Simulation summary

| formula | system | method | remark | result |
|---|---|---|---|---|
| Si vacancy with 2 added H near the amorphous SiO2/amorphous InGaZnO4 interface | 1.8 Å into the amorphous SiO2 from interface 1 | HSE06 | one site in one model | M_tot (spin) for charge state 0 0.00 μ_B |
| O vacancy plus Cl close to the interface between orthorhombic-phase Hf0.5Zr0.5O2(100) and amorphous Al2O3 | 0.0 Å into the amorphous Al2O3 from interface 1 | HSE06 | one site in one model | M_tot (spin) for charge state +3 0.00 μ_B; shortest bond length of the Cl atom, to Al, charge state +3 2.276 Å; intrinsic atomic orbital (IAO) partial charge of Cl in charge state +3 -0.07 e |
| carbon on the oxygen site with added hydrogen near the interface of a-Al2O3 on a-InGaZn4O7 | 0.3 Å into the amorphous Al2O3 from interface 1 | HSE06 | one site in one model; the passivant doesn't stay bonded at the defect | M_tot (spin) for charge state +5 0.00 μ_B |
| interstitially incorporated O close to where the SiO2 film meets the 4H-SiC(1-100) substrate | 0.0 Å into the 4H-SiC from interface 2, bonded to 2 Si at charge +1, bonded to 2 Si at charge -2 | HSE06 | one site in one model; its rebonding leaves an atom further out short of a bond; its depth differs with its charge | M_tot (spin) for charge state -1 1 μ_B; shortest bond length of the O atom, to Si, charge state -1 1.620 Å; intrinsic atomic orbital (IAO) partial charge of O in charge state -1 -0.90 e; Hirshfeld spin population of the most spin-polarized atom, C, charge state -1 0.50 μ_B |
| O_i point defect near the interface of a-Al2O3 on a-SiO2 | 2.0 Å into the amorphous Al2O3 from interface 1, bonded to 1 Al + 1 O at charge +1, bonded to 3 Al at charge -2 | HSE06 | one site in one model; its depth differs with its charge | M_tot (spin) for charge state -2 0.00 μ_B; shortest bond length of the O atom, to Al, charge state -2 1.843 Å; intrinsic atomic orbital (IAO) partial charge of O in charge state -2 -0.90 e |